First-principles data

According to r2SCAN+rVV10, amorphous Zr69Y31 oxide (remark: a learned potential made the glass; this method failed its lab check; its conductivities tend to be low) has a kAF (T = 600 K) of 1.16 W/m-K.
According to r2SCAN+rVV10, amorphous Sb43Ag7Se50 (remark: a learned potential made the glass; this method failed its lab check; its conductivities tend to be low) has a kAF (T = 100 K) of 0.157 W/m-K, a kAF (T = 150 K) of 0.167 W/m-K, a kAF (T = 200 K) of 0.171 W/m-K, a kAF (T = 250 K) of 0.173 W/m-K, a kAF (T = 400 K) of 0.175 W/m-K and a kAF (T = 500 K) of 0.175 W/m-K.
At the r2SCAN+rVV10 level, amorphous B67Ca33 oxide (remark: a learned potential made the glass; this method failed its lab check; its conductivities tend to be low) shows a kAF (T = 100 K) of 0.415 W/m-K, a kAF (T = 150 K) of 0.547 W/m-K, a kAF (T = 200 K) of 0.631 W/m-K, a kAF (T = 250 K) of 0.692 W/m-K, a kAF (T = 400 K) of 0.808 W/m-K and a kAF (T = 500 K) of 0.856 W/m-K.
According to r2SCAN+rVV10, Hf17.8Al13.9Si3.9O64.3 glass (remark: a learned potential made the glass; this method failed its lab check; its conductivities tend to be low) has a kAF (T = 100 K) of 0.361 W/m-K, a kAF (T = 150 K) of 0.522 W/m-K, a kAF (T = 200 K) of 0.649 W/m-K, a kAF (T = 250 K) of 0.745 W/m-K, a kAF (T = 400 K) of 0.910 W/m-K and a kAF (T = 500 K) of 0.963 W/m-K.
At the r2SCAN+rVV10 level, Al22.3Sc8.5Si7.7O61.5 glass (remark: a learned potential made the glass; this method failed its lab check; its conductivities tend to be low) shows a kAF (T = 600 K) of 1.47 W/m-K.
At the r2SCAN+rVV10 level, As4Te5Se glass (remark: a learned potential made the glass; this method failed its lab check; its conductivities tend to be low) shows a kAF (T = 100 K) of 0.126 W/m-K, a kAF (T = 150 K) of 0.130 W/m-K, a kAF (T = 200 K) of 0.132 W/m-K, a kAF (T = 250 K) of 0.133 W/m-K, a kAF (T = 400 K) of 0.134 W/m-K and a kAF (T = 500 K) of 0.134 W/m-K.
According to r2SCAN+rVV10, BC:H glass (28 at.% B, 65 at.% C and 7 at.% H, 3.063 g/cc) (remark: a learned potential made the glass; the glass is under strong stress; this method failed its lab check; its conductivities tend to be low) has a kAF (T = 100 K) of 0.431 W/m-K, a kAF (T = 150 K) of 0.849 W/m-K, a kAF (T = 200 K) of 1.29 W/m-K, a kAF (T = 250 K) of 1.70 W/m-K, a kAF (T = 400 K) of 2.58 W/m-K and a kAF (T = 500 K) of 2.93 W/m-K.
According to r2SCAN+rVV10, Si21.9Nb8.7La1.6O67.8 glass (remark: a learned potential made the glass; the cells have voids; this method failed its lab check; its conductivities tend to be low) has a kAF (T = 600 K) of 0.798 W/m-K.
At the r2SCAN+rVV10 level, GeSbTeSe glass (atomic ratio Ge:Sb:Te:Se = 30:8:27:35) (remark: a learned potential made the glass; this method failed its lab check; its conductivities tend to be low) shows a kAF (T = 600 K) of 0.139 W/m-K.
At the r2SCAN+rVV10 level, GeTeS glass (atomic ratio Ge:Te:S = 8:42:50) (remark: a learned potential made the glass; this method failed its lab check; its conductivities tend to be low) shows a kAF (T = 600 K) of 0.142 W/m-K.
According to r2SCAN+rVV10, Ba11.5Si11.5Zr8.4La6.9O61.7 glass (remark: a learned potential made the glass; this method failed its lab check; its conductivities tend to be low) has a kAF (T = 600 K) of 0.610 W/m-K.
According to r2SCAN+rVV10, Hf–Al–O–N glass (20.3 at.% Hf, 18 at.% Al, 49.3 at.% O and 12.3 at.% N) (remark: a learned potential made the glass; this method failed its lab check; its conductivities tend to be low) has a kAF (T = 100 K) of 0.363 W/m-K, a kAF (T = 150 K) of 0.530 W/m-K, a kAF (T = 200 K) of 0.666 W/m-K, a kAF (T = 250 K) of 0.770 W/m-K, a kAF (T = 400 K) of 0.948 W/m-K and a kAF (T = 500 K) of 1.01 W/m-K.
At the r2SCAN+rVV10 level, Al29.8Mg12.8O57.4 glass (remark: a learned potential made the glass; this method failed its lab check; its conductivities tend to be low) shows a kAF (T = 100 K) of 0.603 W/m-K, a kAF (T = 150 K) of 0.949 W/m-K, a kAF (T = 200 K) of 1.21 W/m-K, a kAF (T = 250 K) of 1.39 W/m-K, a kAF (T = 400 K) of 1.69 W/m-K and a kAF (T = 500 K) of 1.78 W/m-K.
At the r2SCAN+rVV10 level, In30.6Ga5.1Hf3.5O60.7 glass (remark: a learned potential made the glass; this method failed its lab check; its conductivities tend to be low) shows a kAF (T = 600 K) of 0.891 W/m-K.
At the r2SCAN+rVV10 level, Ti16.5Ta9.4Nb3.4Si1.9O68.8 glass (remark: a learned potential made the glass; this method failed its lab check; its conductivities tend to be low) shows a kAF (T = 100 K) of 0.406 W/m-K, a kAF (T = 150 K) of 0.580 W/m-K, a kAF (T = 200 K) of 0.710 W/m-K, a kAF (T = 250 K) of 0.806 W/m-K, a kAF (T = 400 K) of 0.968 W/m-K and a kAF (T = 500 K) of 1.02 W/m-K.
According to r2SCAN+rVV10, Hf22.4La13.1O64.5 glass (remark: a learned potential made the glass; this method failed its lab check; its conductivities tend to be low) has a kAF (T = 100 K) of 0.416 W/m-K, a kAF (T = 150 K) of 0.558 W/m-K, a kAF (T = 200 K) of 0.661 W/m-K, a kAF (T = 250 K) of 0.732 W/m-K, a kAF (T = 400 K) of 0.842 W/m-K and a kAF (T = 500 K) of 0.875 W/m-K.